Calculated properties

[TASK] O_i point defect near the interface of a-HfO2 on a-InGaZn4O7, within amorphous InGaZn4O7, 1.0 Å off interface 2, attached to 2 O in charge state q = +2, to 2 Hf and 1 Zn in charge state q = -2 (remark: one site in one model; one charge is only metastable; the glass itself may hold the carrier; the defect moves or rebonds away from this site; the same calculation in HSE06 missed its lab check): transition level above valence band of amorphous InGaZn4O7 (+1/0) = -0.06 eV
[r2SCAN] near-interface C_O in an a-Al2O3/a-InGaZn4O7 stack, at a depth of 6.6 Å in amorphous InGaZn4O7 from interface 1 (remark: one site in one model; a metastable level in HSE06; the glass itself may hold the carrier; includes a wider rearrangement of the stack; the same calculation in HSE06 missed its lab check): transition level above valence band of amorphous InGaZn4O7 (+3/+2) = 0.68 eV, transition level above valence band of amorphous InGaZn4O7 (-1/-2) = 1.20 eV